Computed values

When a Ga atom (bonded to 4 O; 3.99 Å from the defect) at interstitial H (charge -1; as H on metal; nearest metals Ga at 1.6 Å, Ga at 2.5 Å, Ga at 2.9 Å, Ga at 3.0 Å and Ga at 3.2 Å) in amorphous ternary oxide containing gallium and zinc in a mole ratio of 2 to 1 is calculated with r²SCAN (remark: such values missed their lab check; a learned potential made the glass; usually not the lowest form at this charge), the quadrupole coupling C_Q of ⁷¹Ga is 13.6 MHz and the field-gradient asymmetry η is 0.78.

We ran HSE06 on r2SCAN geometries on a Ga atom (bonded to 4 O; 2.66 Å from the defect) at an O vacancy (charge +2; the missing O was bonded to 3 Ga; nearest metals Ga at 2.4 Å, Ga at 2.5 Å, Ga at 2.7 Å, Ga at 3.1 Å and Ga at 3.7 Å) in amorphous Ga2O3 (remark: such values missed their lab check; a learned potential made the glass; includes a lasting rearrangement of the glass) and found that its quadrupole coupling C_Q of ⁷¹Ga is -14.5 MHz.

When a Ga atom (bonded to 4 O; 3.57 Å from the defect) at an O vacancy holding one H (charge +1; as H on metal; the missing O was bonded to 2 Ga and 1 Zn; nearest metals Ga at 1.8 Å, Ga at 1.8 Å, Zn at 2.6 Å, Zn at 3.2 Å and Ga at 3.4 Å) in amorphous 1:3:6 indium-gallium-zinc oxide is calculated with HSE06 on r2SCAN geometries (remark: such values missed their lab check; a learned potential made the glass), the quadrupole coupling C_Q of ⁷¹Ga is 18.8 MHz.

We ran r²SCAN on a Ga atom (bonded to 5 O; 3.47 Å from the defect) at an O vacancy holding one H (charge +1; as H on metal; the missing O was bonded to 4 Zn; nearest metals Zn at 1.7 Å, Zn at 1.9 Å, Zn at 2.1 Å, Zn at 2.4 Å and Zn at 3.4 Å) in amorphous ternary oxide containing gallium and zinc in a mole ratio of 1 to 2 (remark: such values missed their lab check; a learned potential made the glass) and found that its quadrupole coupling C_Q of ⁷¹Ga is 21.0 MHz and its field-gradient asymmetry η is 0.48.

We ran HSE06 on r2SCAN geometries on a Ga atom (bonded to 6 O at 1.93 to 2.25 Å) in amorphous ternary oxide containing gallium and zinc in a mole ratio of 5 to 1 (non-defective cell, melt-quench realization 6) (remark: such values missed their lab check; a learned potential made the glass) and found that its quadrupole coupling C_Q of ⁷¹Ga is 13.8 MHz.

We ran r²SCAN on a Ga atom (bonded to 4 O; 3.03 Å from the defect) at an O vacancy holding one H (charge +1; as H on metal; the missing O was bonded to 1 In and 2 Ga; nearest metals Ga at 2.0 Å, In at 2.1 Å, Ga at 2.2 Å, Ga at 3.1 Å and In at 3.6 Å) in amorphous In-Ga-Zn oxide (In:Ga:Zn = 1:4:1) (remark: such values missed their lab check; a learned potential made the glass; the sign means little, as η is near 1) and found that its quadrupole coupling C_Q of ⁷¹Ga is -13.7 MHz and its field-gradient asymmetry η is 0.99.

We ran r²SCAN on a Ga atom (bonded to 4 O; 1.97 Å from the defect) at an O vacancy (charge +2; the missing O was bonded to 2 Ga and 1 Zn; nearest metals Ga at 2.0 Å, Ga at 2.1 Å, Zn at 2.5 Å, Ga at 3.3 Å and Ga at 3.4 Å) in amorphous Ga-Zn oxide (Ga:Zn = 1:1) (remark: such values missed their lab check; a learned potential made the glass) and found that its quadrupole coupling C_Q of ⁷¹Ga is 38.3 MHz and its field-gradient asymmetry η is 0.50.

We ran HSE06 on r2SCAN geometries on a Ga atom (bonded to 5 O at 1.83 to 2.22 Å) in amorphous 1:2:1 indium-gallium-zinc oxide (non-defective cell, melt-quench realization 8) (remark: such values missed their lab check; a learned potential made the glass) and found that its quadrupole coupling C_Q of ⁷¹Ga is -21.5 MHz.

When a Ga atom (bonded to 4 O; 3.83 Å from the defect) at an O vacancy holding one H (charge -1; as H on metal; the missing O was bonded to 2 In and 1 Zn; nearest metals In at 1.8 Å, In at 1.9 Å, Zn at 2.2 Å, Ga at 3.3 Å and Zn at 3.5 Å) in amorphous InGaZnO<sub>4</sub> cooled from the melt at 3 K/ps is calculated with HSE06 on r2SCAN geometries (remark: such values missed their lab check; a learned potential made the glass; it may ionize in a larger cell; metals trap two of the electrons, and in HSE06 such forms are almost never as stable as charge +1), the quadrupole coupling C_Q of ⁷¹Ga is -27.4 MHz.

We ran r²SCAN on a Ga atom (bonded to 4 O; 3.87 Å from the defect) at interstitial H (charge -1; as H on metal; nearest metals Ga at 1.5 Å, In at 2.5 Å, Ga at 2.8 Å, Ga at 2.9 Å and Ga at 3.2 Å) in amorphous ternary oxide containing indium and gallium in a mole ratio of 1 to 5 (remark: such values missed their lab check; a learned potential made the glass; usually not the lowest form at this charge) and found that its quadrupole coupling C_Q of ⁷¹Ga is -24.0 MHz and its field-gradient asymmetry η is 0.53.

When a Ga atom (bonded to 5 O; 3.35 Å from the defect) at an O vacancy holding two H (charge 0; as two H on metals; the missing O was bonded to 2 In and 2 Ga; nearest metals Ga at 2.0 Å, Ga at 2.0 Å, In at 2.6 Å, In at 2.6 Å and Ga at 3.5 Å) in amorphous ternary oxide containing indium and gallium in a mole ratio of 2 to 1 is calculated with r²SCAN (remark: such values missed their lab check; a learned potential made the glass), the quadrupole coupling C_Q of ⁷¹Ga is -23.3 MHz and the field-gradient asymmetry η is 0.43.

We ran r²SCAN on a Ga atom (bonded to 5 O at 1.85 to 2.23 Å) in amorphous 2:3:1 indium-gallium-zinc oxide (non-defective cell, melt-quench realization 6) (remark: such values missed their lab check; a learned potential made the glass) and found that its quadrupole coupling C_Q of ⁷¹Ga is -20.5 MHz and its field-gradient asymmetry η is 0.49.

We ran LAK on r2SCAN geometries on a Ga atom (bonded to 4 O; 2.87 Å from the defect) at an O vacancy (charge +2; the missing O was bonded to 3 Ga; nearest metals Ga at 2.2 Å, Ga at 2.2 Å, Ga at 2.8 Å, Ga at 2.9 Å and Ga at 3.5 Å) in amorphous In-Ga oxide (In:Ga = 1:1) (remark: such values missed their lab check; a learned potential made the glass) and found that its quadrupole coupling C_Q of ⁷¹Ga is 7.7 MHz.

When a Ga atom (bonded to 5 O; 3.33 Å from the defect) at an O vacancy holding one H (charge +1; as H on metal; the missing O was bonded to 3 In; nearest metals In at 2.2 Å, In at 2.5 Å, In at 2.6 Å, In at 2.8 Å and Ga at 3.0 Å) in amorphous ternary oxide containing indium and gallium in a mole ratio of 3 to 1 is calculated with HSE06 on r2SCAN geometries (remark: such values missed their lab check; a learned potential made the glass), the quadrupole coupling C_Q of ⁷¹Ga is 23.0 MHz.

When a Ga atom (bonded to 4 O; 3.27 Å from the defect) at interstitial H (charge -1; as H on metal; nearest metals In at 1.9 Å, In at 1.9 Å, Ga at 3.2 Å, Ga at 3.3 Å and Ga at 3.3 Å) in amorphous 3:1:1 indium-gallium-zinc oxide is calculated with LAK on r2SCAN geometries (remark: such values missed their lab check; a learned potential made the glass; usually not the lowest form at this charge; the sign means little, as η is near 1), the quadrupole coupling C_Q of ⁷¹Ga is 22.3 MHz.

When a Ga atom (bonded to 4 O; 3.84 Å from the defect) at an O vacancy holding two H (charge +2; as one H on metal and a hydroxyl; the missing O was bonded to 2 Ga; nearest metals Ga at 1.8 Å, Ga at 2.0 Å, Ga at 2.7 Å, In at 3.3 Å and In at 3.5 Å) in amorphous In-Ga oxide (In:Ga = 1:2) is calculated with r²SCAN (remark: such values missed their lab check; a learned potential made the glass), the quadrupole coupling C_Q of ⁷¹Ga is 19.7 MHz and the field-gradient asymmetry η is 0.36.